First-principles data

With SevenNet-l3i5 (machine-learned potential), we obtain for Pb3ZrNb2O9 (Pm) (remark: without LO-TO splitting) a maximum zone-center phonon frequency (no LO-TO splitting) of 610 cm-1.